Simulation summary

Q: What does optB88-vdW//rev-vdW-DF2 give for CH<sub>2</sub>C* dissociation into CH<sub>2</sub>* and C* on Mo(321) (remark: not checked against measurements)?
A: The reaction energy (each species adsorbed separately) is 0.24 eV.

Task: estimate the rev-vdW-DF2 result for the reaction Ru(EtCp)2* + H* → Ru(EtCp)* + EtCpH* on Ru(0001) (EtCpH: 1-ethylcyclopentadiene) (remark: this method puts whole depositions too far uphill).
Answer: reaction energy (each species adsorbed separately) -1.53 eV